We ran DFT (LDA) on hexagonal SnTa4C2Te (P-6m2, No. 187) (remark: doubtful: it includes the strain energy of another functional's geometry) and found that its formation energy is -0.4 eV/atom.
We ran DFT-PBEsol on cubic TaFe4Au intermetallic (F-43m, No. 216) (remark: without LO-TO splitting) and found that its highest zone-center phonon is 351 cm-1.
When trigonal SrInAlF6 (strontium indium aluminum fluoride) (P312, No. 149) is calculated with rMS-RPBEl, the formation energy is -3.0 eV/atom.
When tetragonal ScV2Ga4 intermetallic (I4/mmm, No. 139) is calculated with r2SCAN+SOC, the calculated band gap is 0.0 eV.
When tetragonal TaIr3Ga2 intermetallic (P4/mmm, No. 123) (pressurized to 5 GPa) is calculated with mBEEF, the volume is 14 Å³/atom.
We ran optPBE-vdW on monoclinic Ni3Au2CuSn2 intermetallic (Pm, No. 6) (uniaxially strained by -1.2% along [100]) and found that its density of states within about 0.2 eV of the Fermi level is 0.540 states/eV per atom.
We ran DFT-HSE06 on ScTi2B6 (P6/mmm) (on the lattice of ScV2B6) and found that its calculated band gap is 0.0 eV.
When tetragonal RuNiAl2 intermetallic (P4/mmm, No. 123) is calculated with SCAN, the density of states within about 0.2 eV of the Fermi level is 0.334 states/eV per atom and the mean Fermi velocity is 5.485 10⁵ m/s.
We ran vdW-DF3-opt2 on orthorhombic C5H5Br2N (Pca2_1, No. 29) and found that its calculated smallest direct gap is 2.422 eV.
When trigonal Pt3VSe6Te2 (P3m1, No. 156) is calculated with HSE06+D3(BJ), the calculated band gap is 0.0 eV.
When rhombohedral BaGa2PbO6 (barium gallium lead oxide) (R-3, No. 148) is calculated with DFT-HSE06, the volume is 16 Å³/atom.
We ran DFT (LDA) on a sheet of SnS2 (tin sulfide) (in-plane εxx = εyy = +3%) and found that its ionization potential is 7.1 eV.